First-principles data

Crystal	System	Method	Remark	Result
WCl₅ on substrate-free graphene	not dissociated, surface concentration 0.77E14 cm-2	rev-vdW-DF2//r2SCAN+rVV10	not checked against measurements	energy of adsorption, negative when adsorption is favorable -0.50 eV
Ta((CH3)3CN)(N(CH3)2)3 adsorbed on Al-terminated Al3Ta(110) precovered with 15.1 H per nm²	surface cell area 1.86 nm²	r2SCAN+rVV10//rev-vdW-DF2	the same calculation in rev-vdW-DF2 missed its lab check on clean surfaces	E_ad (negative = bound) -1.22 eV
chd ligand (1,3-cyclohexadiene) bound to the Ru(0001) surface	chd: 1,3-cyclohexadiene	optB88-vdW//rev-vdW-DF2	the same calculation in rev-vdW-DF2 missed its lab check	E_ad (negative = bound) -2.29 eV; energy of formation from CH₄(g) and H₂(g) 4.22 eV
WCl5 adsorbed on Si(111), with one H on each top Si atom	coverage 0.87 per nm², intact	ωB97M-V//r2SCAN+rVV10	not checked against measurements	energy of adsorption, negative when adsorption is favorable -0.45 eV
acetylacetone (enol) adsorbed on TiN(111), with a full layer of O in the places of the next N	coverage 1.08 per nm², intact	r2SCAN+rVV10	not checked against measurements; an idealized termination; at best metastable, as a reacted form is lower in r2SCAN+rVV10; a bond of the surface opens	energy of adsorption, negative when adsorption is favorable -1.08 eV
AlMe2Cl on the (110) face of bare Ta	not dissociated, surface concentration 0.81E14 cm-2	r2SCAN+rVV10	this method missed its lab check; counts from the monomer, though the vapour can be largely dimers; at best metastable, as a reacted form is lower in r2SCAN+rVV10	energy of adsorption, negative when adsorption is favorable -2.38 eV
ZrCl₄ adsorbed at the bare (10-10) facet of AlN	not dissociated, surface concentration 1.08E14 cm-2	HSE06-D3//r2SCAN+rVV10	not checked against measurements	energy of adsorption, negative when adsorption is favorable -5.85 eV
SiMe3Cl adsorbed on hydroxylated monoclinic HfO2(001), with 7.6 bridging OH per nm²	coverage 0.95 per nm², intact	r2SCAN+rVV10	not checked against measurements; at best metastable, as a reacted form is lower in r2SCAN+rVV10	energy of adsorption, negative when adsorption is favorable -0.66 eV
Al(CH3CH(CH2)CH3)2Cl adsorbed on Al-terminated θ-CuAl2(001)	-	r2SCAN+rVV10//rev-vdW-DF2	the same calculation in rev-vdW-DF2 missed its lab check	E_ad (negative = bound) -1.67 eV; E_f (vs. Al(s), CH₄(g), HCl(g), H₂(g)) 2.94 eV
F* on clean β-Ga₂O₃(010)	adsorbate surface density 0.73 × 10¹⁸ m⁻²	RPBE-D3//r2SCAN+rVV10	not checked against measurements; the gap nearly closes, so it's sensitive to the cell and method; the surface is metastable, as it has a lower form	energy of adsorption, negative when adsorption is favorable -3.82 eV; binding energy relative to ½ F₂ (negative = more stable than ½ F₂) -2.84 eV
(benzene)(1,3-cyclohexadiene)ruthenium adsorbed on amorphous SiO2 with 4.1 F per nm²	not dissociated, surface concentration 0.69E14 cm-2	rev-vdW-DF2//r2SCAN+rVV10	not checked against measurements; one small patch, and a learned potential made the glass; the surface is metastable, as it has a lower form	energy of adsorption, negative when adsorption is favorable -0.58 eV
ZrCl₄ on hydroxylated bixbyite In₂O₃(111) with 3.4 bridging OH per nm²	not dissociated, surface concentration 0.56E14 cm-2	HSE06-D3//r2SCAN+rVV10	not checked against measurements; at best metastable, as a reacted form is lower in r2SCAN+rVV10; a bond of the surface opens	energy of adsorption, negative when adsorption is favorable -3.25 eV
O atom adsorbed on pristine Ge(100) in the p(2×2) buckled-dimer reconstruction	adsorbate surface density 0.78 × 10¹⁸ m⁻²	RPBE-D3//r2SCAN+rVV10	the same calculation in r2SCAN+rVV10 missed its lab check; a bond of the surface opens	energy of adsorption, negative when adsorption is favorable -5.13 eV; binding energy relative to ½ O₂ (negative = more stable than ½ O₂) -2.23 eV
atomic O adsorbed on a-Al₂O₃ with 7.2 OH nm⁻²	adsorbate surface density 0.90 × 10¹⁸ m⁻²	rev-vdW-DF2//r2SCAN+rVV10	not checked against measurements; one small patch, and a learned potential made the glass; the surface is metastable, as it has a lower form; at best metastable, as a reacted form is lower in r2SCAN+rVV10; a bond of the surface opens	energy of adsorption, negative when adsorption is favorable -2.16 eV; binding energy relative to ½ O₂ (negative = more stable than ½ O₂) 0.92 eV
H2O adsorbed on fluorinated MgO(111), with 13.1 bridging F per nm²	not dissociated, surface concentration 1.09E14 cm-2	ωB97M-V//r2SCAN+rVV10	not checked against measurements	energy of adsorption, negative when adsorption is favorable -0.12 eV
HCl/Cu(110), clean surface	not dissociated, surface concentration 0.93E14 cm-2	rev-vdW-DF2	the same calculation in r2SCAN+rVV10 missed its lab check; at best metastable, as a reacted form is lower in r2SCAN+rVV10	energy of adsorption, negative when adsorption is favorable -0.31 eV
Al(C₂H₅)₂Cl adsorbed on the Al/Sc-terminated Al₃Sc(111) surface	-	rev-vdW-DF2	this method missed its lab check	E_ad (negative = bound) -1.69 eV; E_f (vs. Al(s), CH₄(g), HCl(g), H₂(g)) 0.03 eV
SiF₃I* on Si-terminated NiSi₂(111)	-	optB88-vdW//rev-vdW-DF2	the same calculation in rev-vdW-DF2 missed its lab check	E_ad (negative = bound) -0.43 eV; E_f (vs. HF(g), SiH₄(g), HI(g), H₂(g)) -5.03 eV
AlI adsorbed on Al-terminated Al3Ti(110)	-	optB88-vdW//rev-vdW-DF2	the same calculation in rev-vdW-DF2 missed its lab check	E_ad (negative = bound) -2.11 eV; reaction energy of formation from solid aluminum, gaseous HI and gaseous H₂ -1.79 eV
tricarbonyl(1,3-cyclohexadiene)ruthenium adsorbed on amorphous Si3N4 with 4.3 NH2 and 4.3 NH per nm²	not dissociated, surface concentration 0.86E14 cm-2	HSE06-D3//r2SCAN+rVV10	not checked against measurements; one small patch, and a learned potential made the glass; the surface is metastable, as it has a lower form	energy of adsorption, negative when adsorption is favorable -0.90 eV
MoCl₄ on Mo(110) with 23.2 preadsorbed B atoms per nm²	surface cell area 1.12 nm²	RPBE//rev-vdW-DF2	the same calculation in rev-vdW-DF2 missed its lab check on clean surfaces; an adsorbed state may be short-lived	E_ad (negative = bound) -2.03 eV
MeSH adsorbed on bare anatase TiO2(101)	not dissociated, surface concentration 0.86E14 cm-2	RPBE-D3//r2SCAN+rVV10	not checked against measurements	energy of adsorption, negative when adsorption is favorable -0.82 eV
AlMe2Cl adsorbed on 4H-SiC(0001), with one OH on each top Si atom	coverage 1.02 per nm², intact	RPA+rSE@PBEsol//r2SCAN+rVV10	not checked against measurements; an idealized termination; counts from the monomer, though the vapour can be largely dimers	energy of adsorption, negative when adsorption is favorable -0.93 eV
TiCl₄ on a free-standing WS₂ monolayer	not dissociated, surface concentration 0.72E14 cm-2	r2SCAN+rVV10	not checked against measurements	energy of adsorption, negative when adsorption is favorable -0.41 eV
CF₂/Ir(111), clean surface	not dissociated, surface concentration 0.98E14 cm-2	vdW-DF2	the same calculation in r2SCAN+rVV10 missed its lab check	energy of adsorption, negative when adsorption is favorable -2.08 eV
CpH adsorbed on Si-terminated NbSi2(10-12)	-	rev-vdW-DF2	this method missed its lab check	E_ad (negative = bound) -1.39 eV; energy of formation from CH₄(g) and H₂(g) 4.61 eV
O₃ adsorption on fluorinated rutile-phase SnO₂(110) (4.7 F_t and 4.7 F_br per nm²)	not dissociated, surface concentration 0.78E14 cm-2	RPBE-D3//r2SCAN+rVV10	not checked against measurements; depends on the slab's thickness	energy of adsorption, negative when adsorption is favorable -0.14 eV
SiBr₄* on Si-terminated Mo₅Si₃(110)	-	r2SCAN+rVV10//rev-vdW-DF2	the same calculation in rev-vdW-DF2 missed its lab check	E_ad (negative = bound) -0.53 eV; E_form (ref. HBr(g), SiH₄(g), H₂(g)) -3.67 eV
dicobalt hexacarbonyl tert-butylacetylene adsorbed on bare RuAl(110)	not dissociated, surface concentration 1.00E14 cm-2	rev-vdW-DF2	the same calculation in r2SCAN+rVV10 missed its lab check; at best metastable, as a reacted form is lower in r2SCAN+rVV10	energy of adsorption, negative when adsorption is favorable -3.69 eV
Al(CH₃)₂Cl adsorbed on the Al/Co-terminated CoAl(110) surface	-	optB88-vdW//rev-vdW-DF2	the same calculation in rev-vdW-DF2 missed its lab check; some starts fell apart, so it may be short-lived	E_ad (negative = bound) -1.54 eV; E_f (vs. Al(s), CH₄(g), HCl(g), H₂(g)) -1.61 eV
NH₃ adsorbed on the Rh(111) surface with 1.9 preadsorbed EtCp ligands per nm²	surface cell area 1.57 nm²	r2SCAN+rVV10//rev-vdW-DF2	the same calculation in rev-vdW-DF2 missed its lab check on clean surfaces; the slab's lower magnetic state isn't used	E_ad (negative = bound) -0.83 eV
H2O adsorbed on bare zinc-blende ZnS(110)	not dissociated, surface concentration 0.82E14 cm-2	HSE06-D3//r2SCAN+rVV10	the same calculation in r2SCAN+rVV10 missed its lab check	energy of adsorption, negative when adsorption is favorable -0.92 eV